Simulation summary

HSEsol run on sulvanite Cu3NbS4 (P-43m), Ir substituting for Nb, 1 in 4 finished: calculated widest band gap in the vicinity of the Fermi level = 1.295 eV, calculated HOMO-LUMO gap = 1.295 eV
r2SCAN run on B1 ZrN, neutral Zr vacancy (V_Zr), 32-atom cell, N-rich (remark: doubtful) finished: energy of formation = -1.09 eV
AM05 run on WMoO4, Nb at the Mo position (Nb_Mo) in a sheet, 1 in 6 finished: E_vac − E_F = 6.57 eV
PBE run on TiBiRu2O6 (R3) finished: maximum atom-resolved spin moment = 0.498 μ_B
PBEsol run on monoclinic NaN3 (100), 17.7 Å film finished: VBM depth below vacuum = 5.55 eV
LDA run on Ni4InSb (P-6m2), (11-20) surface, 6.3 Å film finished: E_surf = 1.42 J m⁻²
WC run on rock-salt TiN (110) (Fm-3m), 7.5 Å film finished: DOS within ~0.2 eV of E_F = 0.480 states/eV per atom
PBEsol run on PtCdAl4 (11-20) (R-3m), 6.4 Å film finished: nearest-neighbor distance averaged over all atoms = 2.558 Å, geometric slab thickness excluding atomic radii = 4.822 Å, smallest interatomic separation = 2.488 Å
HSE06 run on TlAlPAs (P3m1) finished: calculated E_gap = 0.38 eV
PBE run on TiNb2CN2 (I4mm) finished: a-axis lattice constant = 3.111 Å, c = 13.16 Å, crystallographic density D_x = 7.136 g/cm³, nearest-neighbor distance averaged over all atoms = 2.154 Å, smallest interatomic separation = 2.074 Å
PBE+D3(BJ) run on WMoTe4 (Pmn2_1), 2D form, 1 layer finished: cleaving energy = 0.57 J m⁻²
PBE run on SnGeSi2O8 (Cmmm), neutral O vacancy (V_O) (next to 1 Ge and 2 Si), 24-atom cell finished: mean outward displacement of first-shell atoms from the defect site = -0.157 Å, greatest distance moved by any host atom = 0.753 Å
PBE run on body-centered tetragonal In (101), 16.2 Å film (remark: doubtful) finished: DOS within ~0.2 eV of E_F = 0.498 states/eV per atom
HSE06@PBE run on SiS2 (P4_2/nmc), 2D form, 4 layers finished: VBM depth below vacuum = 6.26 eV
r2SCAN+D3(BJ)-ATM run on TaSnS4 (P2/m), sheet, 1 layer finished: DOS within ~0.2 eV of E_F = 0.385 states/eV per atom
PBE+D4 run on BiTeI (P3m1), 2D form, 2 layers (remark: doubtful) finished: VBM depth below vacuum = 5.08 eV